Calculations on diffusion of the interstitial F along the (101)[010] symmetric tilt grain boundary in θ-CuAl2 with DFT-r2SCAN (remark: not checked against measurements; a lower structure of the clean boundary exists) yield an E_seg relative to the same defect in bulk CuAl2 (negative = bound) of -0.65 eV.